Q: What does r2SCAN+rVV10 give for ordered Ga0.25Al0.75Sb (space group P-43m) (absolute temperature 600 K)?
A: The lattice heat conductivity is 17 W/mK, the κ_lat without phonon-isotope scattering is 18 W/mK, the κL at 100 nm grain size is 6.3 W/mK, the lattice contribution to the thermal diffusivity is 12 mm²/s, the isochoric heat capacity Cv is 1.40 MJ/(m³ K) and the mode-heat-capacity-weighted average anharmonic linewidth as a percentage of frequency is 0.97.

Task: estimate the DFT (r2SCAN) result for Cu4 Ni1 S7 Si2 (space group P1) (absolute temperature 300 K).
Answer: lattice heat conductivity 5.2 W/mK, κ_lat without phonon-isotope scattering 5.2 W/mK, κL at 100 nm grain size 2.2 W/mK, lattice contribution to the thermal diffusivity 2.5 mm²/s, isochoric heat capacity Cv 2.08 MJ/(m³ K) and mode-heat-capacity-weighted average anharmonic linewidth as a percentage of frequency 2.6

Q: What does DFT (r2SCAN) give for Na2LiAlP2 (space group Cmce) (at 300 K)?
A: The lattice heat conductivity is 3.6 W/mK, the κ_lat without phonon-isotope scattering is 3.6 W/mK, the κL at 100 nm grain size is 2.8 W/mK, the lattice contribution to the thermal diffusivity is 1.8 mm²/s, the isochoric heat capacity Cv is 1.94 MJ/(m³ K) and the mode-heat-capacity-weighted average anharmonic linewidth as a percentage of frequency is 1.7.

Task: estimate the DFT (r2SCAN) result for Cd1 Mg30 O32 Zn1 (space group P4/mmm) (absolute temperature 300 K).
Answer: lattice heat conductivity 21 W/mK, κ_lat without phonon-isotope scattering 22 W/mK, κL at 100 nm grain size 9.5 W/mK, lattice contribution to the thermal diffusivity 6.5 mm²/s, isochoric heat capacity Cv 3.28 MJ/(m³ K) and mode-heat-capacity-weighted average anharmonic linewidth as a percentage of frequency 0.95